Simulation summary

aqueous [RuO(OH)4] (distorted square pyramidal, singlet) was studied in B3LYP-D4/C-PCM with no outer waters, where its O-H bond length of the most positive H equals 0.976 Å, its zero-point energy equals 158.2 kJ/mol and its coordination number of Ru equals 5.